Task: estimate the r2SCAN+rVV10 result for Pm-3m TiIr3(110) on F-43m ZnS(110).
Answer: d_min (film–substrate) 2.24 Å and interface dipole potential step ΔV -0.0465 eV

Task: estimate the r2SCAN+rVV10 result for hexagonal Zn(0001) on a cubic CaO(100) substrate.
Answer: d_min (film–substrate) 2.05 Å and interface dipole potential step ΔV 1.79 eV

Q: What does r2SCAN+rVV10 give for bct In(101) on a trigonal Ag₂BaS₂(0001) substrate?
A: The d_min (film–substrate) is 2.81 Å and the interface dipole potential step ΔV is -0.118 eV.

Task: estimate the r2SCAN+rVV10 result for cubic ScAl₃(100) on an orthorhombic CaSnO₃(010) substrate.
Answer: d_min (film–substrate) 1.81 Å and interface dipole potential step ΔV 0.298 eV

Task: estimate the r2SCAN+rVV10 result for P4/nmm ZrS(001) on F-43m ZnS(100).
Answer: d_min (film–substrate) 2.49 Å and interface dipole potential step ΔV -0.742 eV

Task: estimate the r2SCAN+rVV10 result for P63/mmc Ho(10-10) on Fm-3m MgO(100), fit 2.
Answer: d_min (film–substrate) 2.27 Å and interface dipole potential step ΔV 2.05 eV

Task: estimate the r2SCAN+rVV10 result for cubic Ir(110) on a cubic BeS(110) substrate.
Answer: d_min (film–substrate) 2.28 Å and interface dipole potential step ΔV -0.0904 eV

Task: estimate the r2SCAN+rVV10 result for cubic YB₁₂(100) on a cubic C(100) substrate.
Answer: d_min (film–substrate) 1.53 Å